Simulation summary

| Formula | Space group | System | Theory | Result |
|---|---|---|---|---|
| Pt2LaSi2 | P4/nmm, tetragonal | (110)-oriented surface, 6.4 Å thick | PBEsol | DOS within ~0.2 eV of E_F 0.670 states/eV per atom |
| ReTi | Cmmm, orthorhombic | - | PBEsol | DOS within ~0.2 eV of E_F 0.994 states/eV per atom; avg. Fermi velocity v_F 4.474 10⁵ m/s |